Computed values

CaMg2VO4 (Cmmm) was studied in DFT-HSE06 (remark: not the ground state), where its average bond length from Ca to its 6 closest atoms equals 2.260 Å.
SrCa$_4$CdSe$_6$ (#12) was studied in DFT-r2SCAN, where its average bond length from Ca to its 6 closest atoms equals 2.973 Å and its average bond length from Cd to its 6 closest atoms equals 2.922 Å.